Simulation summary

One impact of a neutral 50 eV Ar atom on uncovered ($\bar{1}$11) face of HfO$_2$ in the monoclinic phase (impact at θ$_i$ = 75°, aimed 1.67 Å off Hf lying 0.9 Å below the top and 1.94 Å off O lying 0.4 Å below the top, slab held at 0 K, at the moment of strongest force on the projectile) was studied in r2SCAN (remark: not checked against measurements; one trajectory, not a mean), where its P.E. w.r.t. the resting slab and a non-interacting projectile equals 5.82 eV.
A silicon-site vacancy next to phosphorus on the silicon site in zinc-blende carborundum (3C polytype, charge 0, spin 3/2, about Cs symmetry, nucleus: P with 4 C at 1.75 to 1.84 Å, part of the defect, 4.91 Å from the atom with the most spin) was studied in PBEsol on HSE06 geometries, where its Voronoi atomic spin population ρ equals 0.016 electrons.
Within LAK on r2SCAN geometries, a Ga atom (bonded to 4 O; 2.80 Å from the defect) at interstitial H (charge -1; as a hydroxyl; nearest metals Zn at 2.4 Å, Zn at 2.5 Å, Zn at 2.5 Å, Zn at 2.6 Å and Ga at 2.8 Å) in amorphous Ga-Zn oxide (Ga:Zn = 1:5) (remark: such values missed their lab check; a learned potential made the glass; metals trap two of the electrons, and in HSE06 such forms are almost never as stable as charge +1; includes a lasting rearrangement of the glass) is found to have a ⁷¹Ga quadrupole coupling constant (C_Q) of -14.0 MHz.
Within HSE06, an adatom of As on free-standing monolayer 2H-WSe2 (remark: the same atoms are lower as another defect; not checked against measurements) is found to have a binding energy of the free neutral atom to the sheet (positive if bound) of 0.03 eV.
the reaction (CH3)2NNH2* → N(CH3)2* + NH2* on Mo(110) precovered with 5.3 I per nm² (1.12 nm² cell) was studied in optB88-vdW//rev-vdW-DF2 (remark: the same calculation in rev-vdW-DF2 missed its lab check on clean surfaces' barriers; the barrier may be too high, as the path starts above the reactants' lowest state; the layer rearranges into a higher form than its reference, and a lower one may exist; any barrier to entering the layer is left out), where its apparent activation energy relative to the gas-phase reactant equals -0.25 eV.
Within LDA, a bilayer of GaSe-type GaInS2 (S-Ga-In-S from the bottom) on GaSe-type GaInS2 (S-In-Ga-S from the bottom) in AbbA BccB stacking (stacking notation starts at the bottom, capitals mark anions) (remark: not checked against measurements) is found to have a VBM relative to the vacuum level above of -6.413 eV and a CBM energy referenced to the top-surface vacuum level of -4.806 eV.
An In atom (bonded to 5 O; 3.58 Å from the defect) at two interstitial H from a split H2 (charge 0; as one H on metal and a hydroxyl; the metals nearest to either H are Zn at 1.7 Å, Zn at 1.8 Å, In at 2.7 Å, Zn at 2.7 Å and Zn at 2.7 Å) in a-In–Ga–Zn–O with cation ratio In:Ga:Zn = 5:1:6 was studied in HSE06 on r2SCAN geometries (remark: such values missed their lab check, which had only other elements; a learned potential made the glass), where its ¹¹⁵In C_Q equals -135 MHz.
Within r2SCAN, F off-centre on a vacant Ru site in RuAl (Pm-3m) (CsCl type structure, 108-site supercell) is found to have a q$_{Bader}$(F) of -0.94 e, a shortest F-Al interatomic distance of 1.96 Å, an off-centre shift of fluorine relative to its lattice site of 0.96 Å, a nearest-neighbour coordination of fluorine of 2, an Ω$_{rel}$ of 2.7 Å3 and a minimum principal value of the elastic dipole tensor P$_{ij}$ of 2.5 eV.